DFT results

| Compound | Case | Method | Remark | Result |
|---|---|---|---|---|
| atomic H adsorbed on Al-terminated θ-CuAl2(001) precovered with 10.9 H per nm² | 1.83 nm² cell | rev-vdW-DF2 | this method missed its lab check on clean surfaces | formation energy w.r.t. H₂ gas 0.11 eV |
| N(CH₃)₂* on Al/Rh-terminated RhAl(110) precovered with 4.0 Cl*/nm² | 1.01 nm² cell | rev-vdW-DF2 | this method missed its lab check on clean surfaces; the layer rearranges into a higher form than its reference, and a lower one may exist | reaction energy to form it from the gases CH₄, NH₃ and H₂ 1.49 eV; adsorption energy difference from the bare surface (positive if weaker) 0.14 eV |
| SiH₃SiHSiH₃ adsorbate on delta-Ni₂Si(100) indexed with b < a < c, Ni termination, precovered with Cl at 5.7 nm⁻² | 1.05 nm² cell | rev-vdW-DF2 | this method missed its lab check on clean surfaces | ΔE_form (ref. SiH₄(g) and H₂(g)) -1.55 eV |
| substitutional S on the O site near the interface of amorphous HfO₂ on monolayer MoS₂ | 0.9 Å into the amorphous HfO2 from interface 2, at a site bonded to 3 Hf, Fermi level at the VBM of monolayer MoS2, against orthorhombic S8 and O2 molecules | HSE06+D3(BJ) | one site in one model; not checked against measurements | formation energy for a defect charge of 0 2.29 eV |
| CHOH adsorbed on the MeCp-precovered Ir(211) surface (1.6 MeCp/nm²) | 1.82 nm² cell | RPBE//rev-vdW-DF2 | the same calculation in rev-vdW-DF2 missed its lab check on clean surfaces | reaction energy to form it from the gases CH₄, H₂O and H₂ 1.13 eV |
| SiHI2 adsorbed on Ru/Si-terminated CsCl-type RuSi(110) precovered with 6.2 CO per nm² | 0.97 nm² cell | rev-vdW-DF2 | this method missed its lab check on clean surfaces | reaction energy to form it from the gases HI, SiH₄ and H₂ -2.69 eV; adsorption energy difference from the bare surface (positive if weaker) 0.81 eV |
| H interstitial close to the Ge(110)/GeO₂ interface | 5.6 Å into the amorphous GeO2 from interface 2, bonded to 1 O at charge +1, bonded to 1 O at charge -1, Fermi level at the VBM of Ge, against H2 molecules | HISS | one site in one model; not checked against measurements | formation energy for a defect charge of +1 -0.09 eV |
| Cu(cyclo[CCHCHCHCH]) adsorbed on Al/Cu-terminated η2-CuAl(001) (axes b < c < a) | - | rev-vdW-DF2 | this method missed its lab check | E_form (ref. Cu(s), CH₄(g), H₂(g)) 5.63 eV |
| CH₃CH₂O adsorbed on Rh(111) precovered with 1.3 hfac per nm² | 1.57 nm² cell, hfac: hexafluoroacetylacetonate | optB88-vdW//rev-vdW-DF2 | the same calculation in rev-vdW-DF2 missed its lab check on clean surfaces | reaction energy to form it from the gases CH₄, H₂O and H₂ 0.82 eV |
| interstitial H near the interface of SiO2 on Si0.75Ge0.25(110) strained to Si | 9.4 Å into the Si0.75Ge0.25 from interface 2, bonded to 1 Ge + 1 Si at charge +1, bonded to 1 Si at charge -1, Fermi level at the VBM of Si0.75Ge0.25, against H2 molecules | HISS | one site in one model; its depth differs with its charge; not checked against measurements | formation energy for a defect charge of -1 2.49 eV |
| near-interfacial N_i defect in an a-Al₂O₃/a-InGaZnO₄ stack | 1.1 Å into the amorphous InGaZnO4 from interface 1, bonded to 1 Ga + 2 O at charge +3, bonded to 1 Al + 1 Ga + 1 O + 1 Zn at charge -1, Fermi level at the VBM of amorphous InGaZnO4, against N2 molecules | hybrid DFT (HSE06) | one site in one model; not checked against measurements | formation energy for a defect charge of +2 -1.17 eV; formation energy for a defect charge of 0 2.97 eV; formation energy for a defect charge of -1 5.59 eV |
| Co(CH₃N(CH₃)CH₂CHN(CH₃)CH₃)Cl₂ adsorbed on a (0001)-oriented cobalt substrate | - | optB88-vdW//rev-vdW-DF2 | the same calculation in rev-vdW-DF2 missed its lab check; some starts fell apart, so it may be short-lived | formation energy relative to Co(s), CH₄(g), NH₃(g), HCl(g) and H₂(g) 3.14 eV |